{"compound": "trigonal LuH₃", "method": "r2SCAN meta-GGA", "L*": 60, "color coordinate a*": 1, "colour coordinate b*": -5, "metric chroma C*ab": 5}